adlayer of atomic N on Mo/N-terminated β-Mo2N(001), 1.08 nm² of surface per periodic cell by optB88-vdW//rev-vdW-DF2 (remark: not checked against measurements; lies above a mixture of thinner and denser layers in rev-vdW-DF2) => integral formation energy per adsorbate at 3.7 nm⁻², referred to gaseous N2 -1.18 eV
Al(CH3) adsorbed on Ni(111), 0.85 nm² of surface per periodic cell by optB88-vdW//rev-vdW-DF2 (remark: not checked against measurements) => E_f per adsorbate at 9.4 nm⁻² (average, referenced to Al(s), CH4(g) and H2(g)) -0.86 eV, E_f per adsorbate at 10.6 nm⁻² (average, referenced to Al(s), CH4(g) and H2(g)) -0.67 eV
atomic nitrogen on the Si-terminated (011) face of IrSi (axes b < a < c), 1.57 nm² of surface per periodic cell by RPBE//rev-vdW-DF2 (remark: not checked against measurements; the surface itself rearranges; lies above a mixture of thinner and denser layers in rev-vdW-DF2) => integral formation energy per adsorbate at 2.5 nm⁻², referred to gaseous N2 1.12 eV, integral formation energy per adsorbate at 5.1 nm⁻², referred to gaseous N2 1.02 eV
an adlayer of N(CH3)2 on Si/Ti-terminated Ti5Si3(0001), 1.44 nm² cell by rev-vdW-DF2 (remark: not checked against measurements; the surface itself rearranges) => average formation energy per adsorbate at a coverage of 4.9 nm⁻², relative to gas-phase CH4, NH3 and H2 0.92 eV
NH adlayer/C49-TiSi2(021) (Si-terminated, a < c < b), 1.36 nm² of surface per periodic cell by optB88-vdW//rev-vdW-DF2 (remark: not checked against measurements) => average formation energy per adsorbate at a coverage of 0.7 nm⁻², relative to gas-phase NH3 and H2 -0.94 eV, average formation energy per adsorbate at a coverage of 2.2 nm⁻², relative to gas-phase NH3 and H2 -0.87 eV, average formation energy per adsorbate at a coverage of 3.7 nm⁻², relative to gas-phase NH3 and H2 -0.82 eV, average formation energy per adsorbate at a coverage of 5.9 nm⁻², relative to gas-phase NH3 and H2 -0.75 eV, average formation energy per adsorbate at a coverage of 7.4 nm⁻², relative to gas-phase NH3 and H2 -0.67 eV
an adlayer of CH on Ni-terminated δ-Ni2Si(100) (axes b < a < c), 1.05 nm² cell by RPBE//rev-vdW-DF2 (remark: not checked against measurements; the surface itself rearranges; at best metastable in rev-vdW-DF2) => average formation energy per adsorbate at a coverage of 9.6 nm⁻², relative to gas-phase CH4 and H2 2.52 eV
O/TaSi2(10-12) adlayer system with atomic O on the Si termination, 1.53 nm² of surface per periodic cell by rev-vdW-DF2 (remark: not checked against measurements) => integral formation energy per adsorbate at 0.7 nm⁻², referred to gaseous O2 -3.91 eV, integral formation energy per adsorbate at 2.0 nm⁻², referred to gaseous O2 -3.89 eV
adsorbed CN layer on Sc/Si-terminated ScSi(010) (lattice constants c < a < b), 1.16 nm² of surface per periodic cell by RPBE//rev-vdW-DF2 (remark: not checked against measurements) => average formation energy per adsorbate at a coverage of 0.9 nm⁻², relative to gas-phase CH4, NH3 and H2 1.57 eV, average formation energy per adsorbate at a coverage of 3.4 nm⁻², relative to gas-phase CH4, NH3 and H2 1.70 eV, average formation energy per adsorbate at a coverage of 4.3 nm⁻², relative to gas-phase CH4, NH3 and H2 1.83 eV, average formation energy per adsorbate at a coverage of 5.2 nm⁻², relative to gas-phase CH4, NH3 and H2 1.98 eV, average formation energy per adsorbate at a coverage of 6.9 nm⁻², relative to gas-phase CH4, NH3 and H2 2.36 eV
an adlayer of atomic Cl on Si-terminated tetragonal WSi2(112), 1.24 nm² cell by rev-vdW-DF2 (remark: not checked against measurements; the surface itself rearranges; lies above a mixture of thinner and denser layers in rev-vdW-DF2; may be far too high, as forms that rebuild the surface were set aside) => integral formation energy per adsorbate at 11.3 nm⁻², referred to gaseous Cl2 -1.60 eV
CN adsorbed on Cu(111), 0.9 nm² of surface per periodic cell by RPBE//rev-vdW-DF2 (remark: the surface itself rearranges; at best metastable in rev-vdW-DF2) => average formation energy per adsorbate at a coverage of 6.7 nm⁻², relative to gas-phase CH4, NH3 and H2 3.41 eV
layer of N adatoms on the (0001) surface of Ru, 1.02 nm² of surface per periodic cell by r2SCAN+rVV10//rev-vdW-DF2 => integral formation energy per adsorbate at 1.0 nm⁻², referred to gaseous N2 -1.37 eV, integral formation energy per adsorbate at 3.9 nm⁻², referred to gaseous N2 -1.20 eV, integral formation energy per adsorbate at 5.9 nm⁻², referred to gaseous N2 -0.96 eV, integral formation energy per adsorbate at 7.9 nm⁻², referred to gaseous N2 -0.74 eV, integral formation energy per adsorbate at 9.8 nm⁻², referred to gaseous N2 -0.49 eV, integral formation energy per adsorbate at 11.8 nm⁻², referred to gaseous N2 -0.29 eV
an adlayer of SiF on Si-terminated Mo5Si3(110), 1.01 nm² cell by optB88-vdW//rev-vdW-DF2 (remark: not checked against measurements; lies above a mixture of thinner and denser layers in rev-vdW-DF2) => average formation energy per adsorbate at a coverage of 6.0 nm⁻², relative to gas-phase HF, SiH4 and H2 -1.46 eV
adlayer of SiCl on the Si termination of MnP-type RhSi(011) in the b < a < c setting, 1.58 nm² of surface per periodic cell by optB88-vdW//rev-vdW-DF2 (remark: not checked against measurements; at best metastable in rev-vdW-DF2) => average formation energy per adsorbate at a coverage of 11.4 nm⁻², relative to gas-phase SiH4, HCl and H2 -1.07 eV
adlayer of Cp on Si-terminated hexagonal MoSi2(10-11), 1.07 nm² of surface per periodic cell by rev-vdW-DF2 (remark: not checked against measurements) => average formation energy per adsorbate at a coverage of 0.9 nm⁻², relative to gas-phase CH4 and H2 5.37 eV, average formation energy per adsorbate at a coverage of 1.9 nm⁻², relative to gas-phase CH4 and H2 5.51 eV, average formation energy per adsorbate at a coverage of 2.8 nm⁻², relative to gas-phase CH4 and H2 5.60 eV, average formation energy per adsorbate at a coverage of 3.7 nm⁻², relative to gas-phase CH4 and H2 5.65 eV, average formation energy per adsorbate at a coverage of 5.6 nm⁻², relative to gas-phase CH4 and H2 6.26 eV
adsorbed NH2 layer on N-terminated ε-phase TaN(10-11), 1.12 nm² of surface per periodic cell by RPBE//rev-vdW-DF2 (remark: not checked against measurements; at best metastable in rev-vdW-DF2; a forced packing, past saturation) => average formation energy per adsorbate at a coverage of 14.3 nm⁻², relative to gas-phase NH3 and H2 0.35 eV
Al(CH3) adsorbed on Mo(110), 1.12 nm² of surface per periodic cell by RPBE//rev-vdW-DF2 (remark: not checked against measurements; lies above a mixture of thinner and denser layers in rev-vdW-DF2) => E_f per adsorbate at 5.3 nm⁻² (average, referenced to Al(s), CH4(g) and H2(g)) -0.42 eV